Simulation summary

crystal  space group  system  theory  remark  result
Li2RhAl  F-43m  r2SCAN structure  GGA-PBEsol  -  v<sub>F</sub> (Fermi-surface average) 8.32 ×10⁵ m/s
Ti in place of one N atom 0.8 Å below the N-terminated ε-TaN(10-11) surface  -  Ti relaxes off the site  r²SCAN+rVV10 on rescaled rev-vdW-DF2 geometries  the same calculation in rev-vdW-DF2 missed its lab check on pure metals; reference state: metastable, as a structure with a displaced host atom lies over 1 eV lower  solute segregation energy (zero at the corresponding site 4.8 Å deep, negative where this site is more stable) -6.83 eV
polar dissociation of an isolated BiOF molecule to BiO⁺ and F⁻ by electron impact  -  -  ωB97M-V//ωB97X-D3(BJ)  not checked against measurements  reaction threshold energy from thermochemistry at 0 K 8.81 eV
one Cu atom replacing one Al atom 4.7 Å under the Al-terminated (001) face of theta-phase CuAl<sub>2</sub>  -  -  BEEF-vdW on rescaled rev-vdW-DF2 geometries  the same calculation in rev-vdW-DF2 missed its lab check on pure metals  substitutional formation energy E<sub>form</sub> (Cu supplied by solid copper, Al removed to solid aluminum) 0.25 eV